DFT results

- CuNi4La (F-43m, No. 216): HISS lowest optical phonon at the zone centre (negative if imaginary) 95.89 cm⁻¹